CdPbSSe (space group R3m), +1% biaxial strain in the (11-20) plane; PET-OMAD-S (machine-learned potential); volume 24 Å³/atom